formula, space group, system, theory, remark, magnetic moment [Bohr magnetons per atom]
CrN (chromium nitride), No. 139, "uniaxial strain ∥ [001]: +2%, transverse dimensions constant", revPBE, -, 0.00
VSnS4, Imma, -, DFT-HSE06, -, 0.17
MgGd2IrO6 (magnesium gadolinium iridium oxide), No. 14, -, PBE+U, -, 1.30
Ti-V-Fe compound TiVFe2, No. 123, biaxially strained by -1% in the (001) plane, DFT-PBEsol, -, 0.16
Cr3CoS4Br4, -, "freestanding sheet, +2.4% uniaxial strain along the shortest lattice vector, other dimensions fixed", DFT-PBEsol, -, 0.75
Sr2FeTaO6 (strontium iron tantalum oxide), No. 123, -, LAK, -, 0.49
Co-Pb compound Co3Pb2, No. 166, -, DFT (LDA), -, 0.67
MnCl2 (manganese chloride), No. 12, at the lattice parameters of MnBr2, rev-vdW-DF2, -, 0.00
Nb2VN3 (niobium vanadium nitride), No. 71, at a pressure of 4.5 GPa, WC, -, 0.13
MnP-type FeP, -, biaxially strained by +3% in the (010) plane, WC, -, 0.00
SbVS4, No. 187, -, rVV10, -, 0.15
CoCl2 (cobalt chloride), -, "freestanding sheet, uniaxial ε = +0.75% along the shortest lattice translation", HSE03, -, 1.00
Ni-Co-Cu-In compound NiCoCu2In2, No. 187, -, DFT-PBE, -, 0.12
Na2CuCrF7, Imma, -, DFT-r2SCAN, -, 0.18
Mg2Cd3Co3O8 (magnesium cadmium cobalt oxide), No. 6, -, PBE+U, not the ground state, 0.56
Fe3SiO5, No. 31, -, DFT-r2SCAN, -, 0.00
Ru-Co compound Ru4Co, No. 166, "(0001)-plane biaxial strain: +2.4%, cell clamped out of plane", DFT-PBE, -, 0.34
Ni3Bi4O6F6, No. 217, -, PBE+U, -, 0.10
Mn2BiCl, P3m1, at 3 GPa, revPBE, -, 0.00
TiVO4 (titanium vanadium oxide), No. 119, biaxially strained by -1% in the (110) plane, DFT-PBE, -, 0.16
MgNiCr3O8 (magnesium nickel chromium oxide), No. 4, -, DFT-r2SCAN, -, 0.31
BaSrRu2O6 (barium strontium ruthenium oxide), No. 38, -, PW91, doubtful, 0.04
CrVO4-type FeVO4, -, -, DFT (LDA), -, 0.70
RuPBr, No. 187, at a pressure of 1.5 GPa, DFT-r2SCAN, -, 0.63